Simulation summary

* LiGeVO4 in Cmcm: DFT (r2SCAN) largest single-site spin moment (m_max) 1.840 μB
* MgCdGe2O6 in Pmn21: DFT (PBEsol) V/N 10 Å³ per atom
* Li2MnV3O8 in P63mc: SCAN largest single-site spin moment (m_max) 4.175 μB
* ScInN2 in R-3m, +3% biaxial strain in the (10-10) plane: GW (G0W0@PBE) computed bandgap energy 2.4 eV